First-principles data

## tetragonal BiRhO4 (No. 109)
r²SCAN results
net magnetic moment μ: 0.00 Bohr magnetons per atom

## TlSe-type KInS2
r²SCAN results
net magnetic moment μ: 0.00 Bohr magnetons per atom

## tetragonal KNaPrTaO5 (No. 129)
r2SCAN+rVV10 results
remark: 4f moments left out
net magnetic moment μ: 0.00 Bohr magnetons per atom

## orthorhombic Rb2PdI5 (No. 65)
r²SCAN results
net magnetic moment μ: 0.00 Bohr magnetons per atom

## LuMg3 (P-4m2)
r²SCAN results
net magnetic moment μ: 0.00 Bohr magnetons per atom

## hexagonal RbLiTeO3 (No. 173)
GGA-PBE results
net magnetic moment μ: 0.00 Bohr magnetons per atom

## rhombohedral Ge3Sb2As4Te (No. 160)
vdW-DF3-opt2 results
net magnetic moment μ: 0.00 Bohr magnetons per atom

## Ba4Cu2S3 (P-3m1)
GGA-PBEsol results
net magnetic moment μ: 0.00 Bohr magnetons per atom

## tetragonal NbVO4 (No. 109)
r2SCAN+U results
net magnetic moment μ: 0.33 Bohr magnetons per atom

## Cs2NaBF6 (Fm-3m)
r²SCAN results
net magnetic moment μ: 0.00 Bohr magnetons per atom

## tetragonal V3N2 (No. 139)
GGA-PBE results
net magnetic moment μ: 0.00 Bohr magnetons per atom

## CuBe2CrO4 (R-3m)
r2SCAN+U results
net magnetic moment μ: 0.00 Bohr magnetons per atom

## tetragonal Eu3Ge2 (No. 127)
GGA-PBE results
net magnetic moment μ: 4.26 Bohr magnetons per atom

## NiCoS4 (P21/c)
GGA-PBE results
net magnetic moment μ: 0.00 Bohr magnetons per atom

## Ge2AsP3 (Pnma)
r²SCAN results
net magnetic moment μ: 0.00 Bohr magnetons per atom

## Sr3SnRuO7 (I4mm)
r²SCAN results
remark: the magnetic order is undecided
net magnetic moment μ: 0.17 Bohr magnetons per atom

## orthorhombic TiGa2 (No. 65)
r²SCAN results
net magnetic moment μ: 0.00 Bohr magnetons per atom

## orthorhombic LiAgMgS2 (No. 60)
GGA-PBE results
net magnetic moment μ: 0.00 Bohr magnetons per atom

## monoclinic Y2O2(TeO3) (No. 4)
GGA-PBE results
net magnetic moment μ: 0.00 Bohr magnetons per atom

## ZrBeAs2 (P3m1)
HSE results
net magnetic moment μ: 0.00 Bohr magnetons per atom

## InSbTe2 (R-3m)
GGA-PBE results
net magnetic moment μ: 0.00 Bohr magnetons per atom

## orthorhombic GeNCl (No. 29)
rev-vdW-DF2 results
net magnetic moment μ: 0.00 Bohr magnetons per atom

## monoclinic VCl3 (No. 15)
r2SCAN+U results
net magnetic moment μ: 0.00 Bohr magnetons per atom

## rhombohedral Bi2Cu3S5 (No. 166)
r²SCAN results
net magnetic moment μ: 0.00 Bohr magnetons per atom